First-principles data

We ran r2SCAN meta-GGA on the (101) facet of CaPdAs (space group Pnma) and found that its adsorption energy of whole H2 in r2SCAN is -0.11 eV.
When ordered Cs₃In₀.₅Ga₀.₅Nb₄W₄O₂₄ (space group P1) is calculated with r2SCAN+U, the shear modulus is 49 GPa and the Young's modulus is 125 GPa.
We ran r2SCAN meta-GGA on the (201) surface of Zr5Pt2In4 (space group Pnnm) and found that its surface energy is 1.49 J/m².
When the (111) facet of NiIrGe₂ (space group Pmn2₁) (spin-paired calculation) is calculated with r2SCAN+rVV10, the surface energy is 1.99 J/m².